DFT results

Li2ClI in I-42d, -3% biaxial strain in the (001) plane by PBEsol => lowest optical phonon frequency at Γ (imaginary shown as negative) 50.34 cm-1, mean electronic dielectric constant ε<sub>∞</sub> 3.067, zero-frequency electronic refractive index (directional average) 1.751, refractive index difference n<sub>e</sub> − n<sub>o</sub> 0.013
Au2Se in P-3m1 by HSE06 => V/N 20 Å^3/atom
Be<sub>5</sub>MgS<sub>4</sub>Te<sub>2</sub> in No. 156 by MACE-MPA-0 (machine-learned potential) => bulk modulus B<sub>0</sub> 67 GPa
GeTiO<sub>4</sub> in No. 9, (100) in-plane biaxial strain of -2% by rigid-ion Morse (force field) (remark: doubtful; without LO-TO splitting) => top zone-centre optical mode 1041 cm-1
CaAg2La in Immm by HISS => density of electronic states g(E) within roughly 0.4 eV on either side of the Fermi level 0.634 states/eV per atom
CaRuSi<sub>2</sub> in No. 123 by HSE06 => V/N 16 Å^3/atom
Mg4S2SeTe in Amm2 by r²SCAN (remark: without LO-TO splitting) => top zone-centre optical mode 335 cm-1
BaMgAsBr in No. 129, (110)-plane biaxial strain: +2%, cell clamped out of plane by r²SCAN (remark: without LO-TO splitting) => top zone-centre optical mode 261 cm-1
K<sub>2</sub>CsOBr in No. 123 by GAM => elastic constant C<sub>33</sub> 30.44 GPa, elastic constant C<sub>44</sub> 7.04 GPa, ν<sub>VRH</sub> 0.248, polycrystalline longitudinal elastic wave velocity v<sub>l</sub> 3.233 km/s, S-wave velocity of the polycrystalline material 1.872 km/s, Debye characteristic temperature from elastic data 190.4 K
Y<sub>3</sub>Co<sub>2</sub>Ga in No. 123 by LDA => net spin moment 0.1 Bohr magnetons per atom
trigonal LiYAg2P2 in #164 by MACE-MPA-0 (machine-learned potential) => elastic constant C<sub>44</sub> 35.77 GPa, ν<sub>VRH</sub> 0.316, polycrystalline longitudinal elastic wave velocity v<sub>l</sub> 4.834 km/s, S-wave velocity of the polycrystalline material 2.509 km/s, Debye characteristic temperature from elastic data 320.5 K
BeMgSn<sub>2</sub>As<sub>4</sub> in No. 121 by r²SCAN => lowest optical phonon frequency at Γ (imaginary shown as negative) 78.80 cm-1